{"formula": "CF3CHO adsorbed on Ir(111) precovered with 3.9 N per nm²", "case": "1.03 nm² cell", "xc": "r2SCAN+rVV10//rev-vdW-DF2", "remark": "the same calculation in rev-vdW-DF2 missed its lab check on clean surfaces", "binding energy to the surface (negative if bound) [eV]": -1.10, "ΔE_ads relative to the clean surface (positive = weaker adsorption) [eV]": 0.39}